When Ca2CoF6 [P21/c] is calculated with r2SCAN+U, the root-mean-square displacement of calcium atoms along a at 298 K is 0.096 Å, the rms displacement of Ca along the b axis at 298 K is 0.088 Å, the u_rms of Ca along c at 298 K is 0.109 Å, the root-mean-square displacement of cobalt atoms along a at 298 K is 0.090 Å, the rms displacement of Co along the b axis at 298 K is 0.101 Å and the u_rms of Co along c at 298 K is 0.098 Å.